Simulation summary

V4SiC3 (space group P63/mmc); r²SCAN; net spin moment 0.00 μ_B/atom